Calculated properties

PBEsol predicts that BaSrY2O5 (space group P-1, triclinic) ((001) in-plane biaxial strain of +1.5%, no out-of-plane cell relaxation) has a calculated electronic band gap of 3.08 eV.